HSE06-D3(BJ)//r2SCAN+rVV10 gives the reaction Hf(NMe2)4 → HfC8H24N4(H)* (in which the surface's O-H bond parts, with what it took from the surface in brackets; Hf(NMe2)4 = tetrakis(dimethylamido)hafnium) at a full inhibitor layer of 2,2,6,6-tetramethyl-3,5-heptanedione (enol) (bound by Hthd + OH* → C11H19O2* + H2O; 1.7 per nm²) on amorphous HfO2 with 6.7 OH per nm² (1.19 nm² cell) (remark: not checked against measurements; one patch of a glass that a learned potential made) a ΔETS (vs. separated reactants) of 1.04 eV, an ETS − EIS, with the adsorbed state as initial state (IS) of 1.74 eV, a ΔETS = ETS(with inhibitor) − ETS(without inhibitor), best site on each surface of 3.52 eV and an energy of the adsorbed products relative to the separated reactants of -0.52 eV.
ωB97M-V//r2SCAN+rVV10 predicts that the reaction O-H* + HfCl4 → O-HfCl3* + HCl at a full inhibitor layer of tris(dimethylamino)(methyl)silane (bound by SiMe(NMe2)3 + H* → SiC5H15N2* + C2H7N; 1.4 per nm²) on a-SiO₂ (4.1 OH/nm²) (1.45 nm² surface unit cell) (remark: not checked against measurements; one patch of a glass that a learned potential made; the slab has a lower form) has a ΔETS (vs. separated reactants) of -0.24 eV, an ETS − EIS, with the adsorbed state as initial state (IS) of 0.71 eV, a ΔETS = ETS(with inhibitor) − ETS(without inhibitor), best site on each surface of 0.48 eV, an energy of the adsorbed products relative to the separated reactants of -0.23 eV and a net reaction energy with reactants and products at infinite separation of 0.08 eV.